Formula	Symmetry	Case	Theory	Theoretical band gap [eV]	expt.
Hf2ZrGeO8	No. 82	-	r2SCAN+D3(BJ)	4.85	-
Mg2BeHgZn2TeS5	No. 1	-	HSE06	2.50	-
Ba2LaNbO6	No. 12	under uniaxial strain of -1% in the [100] direction	r2SCAN	3.60	-
Y2Zn	No. 140	-	PBEsol	0.00	-
cubic BP	-	applied [110]–[001] shear of +3%	r2SCANh	1.78	unstrained BP (F-43m): band gap = 2.0 eV (298 K)
Pt2AgAu5	No. 139	under uniaxial strain of -2% in the [110] direction	LDA	0.00	-
V2S5	No. 11	-	rVV10	0.00	-
TiN	P-62m	on the lattice of TiO	PBEsol	0.00	unstrained TiN (rock-salt (B1), Fm-3m): band gap = 0 eV (a metal, no gap)
Sb3Se2	No. 166	-	WC	0.00	-
MgCdSnS3	No. 156	-	PBEsol	0.51	-
CsCu4P3	No. 166	-	HSE03	0.00	-
AgAlSTe	No. 24	-	LC-ωPBE	6.51	-
Sc2SeS	No. 166	-	HSE06	0.00	-
CsK2In2I5	No. 12	-	GW (G0W0@PBEsol)	3.30	-
Ni6BSn2	Fm-3m	-	HSE06	0.00	-
SnSi7	No. 25	cell parameters taken from GeSi7	B1WC	0.85	-
LaZn2P2	No. 139	cell parameters taken from LaCu2P2	HSEsol	0.00	-
TaWMoSi6	Fmm2	-	vdW-DF-cx	0.00	-
Sr2Zn2O2SeTe	No. 156	-	Hartree-Fock	7.90	-
MgCN2	No. 166	under biaxial strain of +1% in the (11-20) plane, other dimensions fixed	LDA	3.62	-
AgTlSnCl5F	No. 1	-	rVV10	1.93	-
Pb3CdSSe3	No. 160	-	HSE06	0.99	-
Cu2CrS4	No. 111	under biaxial strain of +2% in the (001) plane, other dimensions fixed	SCAN0	2.05	-
In4N3Sb	No. 25	-	HSE12s	0.00	-